{"compound": "PbSi8C", "space_group": "Cm", "method": "r2SCAN", "density of states within about 0.4 eV of the Fermi level [states/eV per atom]": 0.171}
{"compound": "TaMo3Ge4Si4", "space_group": "Pm", "method": "r2SCAN", "density of states within about 0.4 eV of the Fermi level [states/eV per atom]": 0.203}
{"compound": "La3Se2S", "space_group": "P-3m1", "system": "O substituting for S (OS), 1 of 4 replaced", "method": "PBEsol", "density of states within about 0.4 eV of the Fermi level [states/eV per atom]": 0.568}
{"compound": "InPd3Ba2", "space_group": "R-3m", "system": "neutral In on the Ba site (InBa), 24-atom host supercell", "method": "TM", "density of states within about 0.4 eV of the Fermi level [states/eV per atom]": 0.503}
{"compound": "GaPtV", "space_group": "I4mm", "system": "neutral Ga vacancy (Vac_Ga), 27-atom host supercell", "method": "r2SCAN", "density of states within about 0.4 eV of the Fermi level [states/eV per atom]": 0.507}
{"compound": "V2MoMn", "space_group": "Fm-3m", "system": "Ti substituting for V, 6.25% Ti", "method": "HSE12s", "density of states within about 0.4 eV of the Fermi level [states/eV per atom]": 0.617}
{"compound": "CuNiRu", "space_group": "P3m1", "system": "neutral Ni on the Cu site (NiCu), 27-atom host supercell", "method": "v2-sregTM", "density of states within about 0.4 eV of the Fermi level [states/eV per atom]": 1.225}
{"compound": "Sn2Ir2Ca", "space_group": "P4/nmm", "system": "neutral Ir vacancy (VIr) (4-fold site), 30-atom host supercell", "method": "optB86b-vdW", "density of states within about 0.4 eV of the Fermi level [states/eV per atom]": 0.514}
{"compound": "AlTa6Ge", "space_group": "Pm-3", "system": "In substituting for Ge (InGe), 1 of 4 replaced", "method": "HSE06", "density of states within about 0.4 eV of the Fermi level [states/eV per atom]": 0.801}
{"compound": "Ni6MgP4", "space_group": "P-6m2", "method": "PBEsol", "density of states within about 0.4 eV of the Fermi level [states/eV per atom]": 0.510}
{"compound": "CrZr6N7", "space_group": "R-3m", "system": "neutral Cr on the Zr site (CrZr) (site 3 of 3), 42-atom host supercell", "method": "r2SCAN", "density of states within about 0.4 eV of the Fermi level [states/eV per atom]": 0.309, "spin polarisation near the Fermi level [%]": 0.27, "largest spin moment on one atom [μB]": 2.503}
{"compound": "AlZnFe2", "space_group": "P4/mmm", "method": "PBEsol", "density of states within about 0.4 eV of the Fermi level [states/eV per atom]": 0.735, "spin polarisation near the Fermi level [%]": -55.89, "largest spin moment on one atom [μB]": 2.082}
{"compound": "Sn3AuPt4La2", "space_group": "P-4m2", "system": "neutral Pt vacancy (VPt) (site 3 of 3), 30-atom host supercell", "method": "r2SCAN", "density of states within about 0.4 eV of the Fermi level [states/eV per atom]": 0.577}
{"compound": "BaCu2Al3", "space_group": "Cmcm", "system": "neutral Ba vacancy, 24-atom cell", "method": "r2SCAN", "density of states within about 0.4 eV of the Fermi level [states/eV per atom]": 0.317}
{"compound": "Ga3CuBa", "space_group": "I4mm", "method": "r2SCAN+D3(BJ)-ATM", "density of states within about 0.4 eV of the Fermi level [states/eV per atom]": 0.406}
{"compound": "Ca3LaZn8", "space_group": "P3", "system": "neutral Ca vacancy (next to 3 Ca, 1 La and 12 Zn), 36-atom cell", "method": "PBEsol", "density of states within about 0.4 eV of the Fermi level [states/eV per atom]": 0.504}
{"compound": "rocksalt niobium carbide", "space_group": "Fm-3m", "system": "Ce substituting for Nb (CeNb), 1 of 16 replaced", "method": "r2SCAN", "density of states within about 0.4 eV of the Fermi level [states/eV per atom]": 0.355}
{"compound": "La4SbTe2Se", "space_group": "P2/m", "method": "PBEsol", "density of states within about 0.4 eV of the Fermi level [states/eV per atom]": 0.563}
{"compound": "Co3Ru", "space_group": "P-6m2", "system": "neutral Ru on the Co site (RuCo) (next to 9 Co and 3 Ru), 36-atom host supercell", "method": "PBEsol", "density of states within about 0.4 eV of the Fermi level [states/eV per atom]": 1.145, "spin polarisation near the Fermi level [%]": -10.40, "net spin moment of the cell [μB]": 34.01, "largest spin moment on one atom [μB]": 1.672}
{"compound": "Sc2Rh5P2", "space_group": "P4/mmm", "method": "HSE06", "density of states within about 0.4 eV of the Fermi level [states/eV per atom]": 0.352}
{"compound": "Ta4Cr3", "space_group": "Cmmm", "system": "Nb substituting for Ta (15-fold site), 1 in 16", "method": "r2SCAN+SOC", "density of states within about 0.4 eV of the Fermi level [states/eV per atom]": 0.781}
{"compound": "PtLa4", "space_group": "I4/m", "system": "Zn substituting for Pt (ZnPt), 1 of 5 replaced", "method": "HSE06", "density of states within about 0.4 eV of the Fermi level [states/eV per atom]": 1.054}
{"compound": "CuBa2O3", "space_group": "Immm", "method": "HISS", "density of states within about 0.4 eV of the Fermi level [states/eV per atom]": 0.096}
{"compound": "Y5Te", "space_group": "P4/mmm", "system": "P substituting for Te (PTe), 1 of 4 replaced", "method": "PBEsol", "density of states within about 0.4 eV of the Fermi level [states/eV per atom]": 1.313}
{"compound": "Ga6N5As", "space_group": "Cm", "method": "r2SCAN", "density of states within about 0.4 eV of the Fermi level [states/eV per atom]": 0.035}
{"compound": "Rh3Cr", "space_group": "Pm-3m", "method": "HSEsol", "density of states within about 0.4 eV of the Fermi level [states/eV per atom]": 0.719, "spin polarisation near the Fermi level [%]": 19.85, "largest spin moment on one atom [μB]": 3.192}
{"compound": "La3CaSe4", "space_group": "Cmmm", "method": "r2SCAN", "density of states within about 0.4 eV of the Fermi level [states/eV per atom]": 0.511}
{"compound": "FeTaGe", "space_group": "P63mc", "system": "Mo substituting for Ta (MoTa), 1 of 12 replaced", "method": "SOGGA", "density of states within about 0.4 eV of the Fermi level [states/eV per atom]": 0.759, "spin polarisation near the Fermi level [%]": -37.00, "net spin moment of the cell [μB]": 10.23, "largest spin moment on one atom [μB]": 0.916}
{"compound": "δ-SnAu", "space_group": "P63/mmc", "method": "HSE06", "density of states within about 0.4 eV of the Fermi level [states/eV per atom]": 0.274}
{"compound": "AlFeRuMn", "space_group": "R3m", "system": "neutral Fe on the Mn site (FeMn), 32-atom host supercell", "method": "PBEsol", "remark": "doubtful: the average over energy may be far from the value at the Fermi level itself, and can even change the other way", "density of states within about 0.4 eV of the Fermi level [states/eV per atom]": 0.655}
{"compound": "In6Ag6Ba", "space_group": "C2/m", "system": "neutral Ba on the In site (BaIn) (site 1 of 3), 26-atom host supercell", "method": "r2SCAN", "density of states within about 0.4 eV of the Fermi level [states/eV per atom]": 0.344}
{"compound": "Hf3TaSiGe", "space_group": "Aem2", "method": "r2SCAN", "density of states within about 0.4 eV of the Fermi level [states/eV per atom]": 0.385, "shear modulus (Hill average) [GPa]": 113.9, "Young's modulus (Hill average) [GPa]": 276.7, "Poisson's ratio (Hill average)": 0.214, "longitudinal speed of sound in a polycrystal [km/s]": 5.007, "transverse speed of sound in a polycrystal [km/s]": 3.019}